{"formula": "SrCo2SbF8", "sg": "P-1, no. 2", "xc": "HSE06", "maximum absolute site-projected moment within Co spheres [μB]": 2.28}
{"formula": "calcium niobium oxide CaNb3O6", "sg": "Immm, no. 71", "xc": "HSE06", "maximum absolute site-projected moment within Nb spheres [μB]": 0.20}
{"formula": "lithium chromium tin oxide Li4CrSnO6", "sg": "C2, no. 5", "xc": "HSE06", "maximum absolute site-projected moment within Cr spheres [μB]": 1.69}
{"formula": "MgFeP2O7", "sg": "P-1, no. 2", "xc": "HSE06", "maximum absolute site-projected moment within Fe spheres [μB]": 3.40}